Computed values

DFT (PBEsol) run on a single Mg adatom on Hf(0001) finished: minimum adatom–Hf distance in the ground-state adsorption geometry = 3.00 angstrom, had at the global-minimum site (zero at the clean surface's outermost atom) = 2.37 angstrom, absolute value of the Hirshfeld-projected spin moment on the adatom, most stable site = 0.00 μ_B